Tl₂NiRh₃F₁₂ [No. 166] | r2SCAN+U | Tl 6s orbital occupancy per atom: 1.9 | occupied Tl 6s band center relative to the Fermi level: -5.08 eV | Tl 6p orbital occupancy per atom: 0.3 | occupied Tl 6p band center relative to the Fermi level: -5.73 eV | Ni 3d orbital occupancy per atom: 8.1 | occupied Ni 3d band center relative to the Fermi level: -4.39 eV
CaIrO3-type NaMgF₃ | r2SCAN meta-GGA | F 2p orbital occupancy per atom: 5.8 | mean energy of the filled fluorine 2p states measured from the valence band edge: -1.23 eV
Hf₂Pd₃Cu [No. 99] | r2SCAN meta-GGA | Hf 5d orbital occupancy per atom: 2.9 | occupied Hf 5d band center relative to the Fermi level: -2.70 eV | Pd 4d orbital occupancy per atom: 9.2 | occupied Pd 4d band center relative to the Fermi level: -3.45 eV | Cu 3d orbital occupancy per atom: 9.7 | occupied Cu 3d band center relative to the Fermi level: -3.10 eV
UPdGa [No. 189] | r2SCAN meta-GGA | U 6d orbital occupancy per atom: 2.6 | occupied U 6d band center relative to the Fermi level: -2.75 eV | U 5f orbital occupancy per atom: 3.0 | occupied U 5f band center relative to the Fermi level: -0.61 eV | Pd 4d orbital occupancy per atom: 9.0 | occupied Pd 4d band center relative to the Fermi level: -4.04 eV
Zn9Mn3(PO4)8 [P-1] | r2SCAN+U | Zn 3d orbital occupancy per atom: 9.9 | mean energy of the filled zinc 3d states measured from the valence band edge: -5.21 eV | Mn 3d orbital occupancy per atom: 5.2 | mean energy of the filled manganese 3d states measured from the valence band edge: -2.01 eV | P 3p orbital occupancy per atom: 1.0 | mean energy of the filled phosphorus 3p states measured from the valence band edge: -6.33 eV
DyNi₂B₂C [No. 139] | r2SCAN meta-GGA | C 2p orbital occupancy per atom: 3.3 | occupied C 2p band center relative to the Fermi level: -5.06 eV
AgMn₂GeTe₄ [No. 121] | r2SCAN+rVV10 | Ag 4d orbital occupancy per atom: 9.9 | occupied Ag 4d band center relative to the Fermi level: -4.37 eV | Mn 3d orbital occupancy per atom: 5.4 | occupied Mn 3d band center relative to the Fermi level: -3.76 eV | Ge 4s orbital occupancy per atom: 1.7 | occupied Ge 4s band center relative to the Fermi level: -8.58 eV
La₅GeS₄ [No. 87] | r2SCAN+rVV10 | La 5d orbital occupancy per atom: 2.0 | La 4f orbital occupancy per atom: 0.2 | occupied La 4f band center relative to the Fermi level: -2.37 eV | Ge 4s orbital occupancy per atom: 1.3 | occupied Ge 4s band center relative to the Fermi level: -7.86 eV | Ge 4p orbital occupancy per atom: 2.9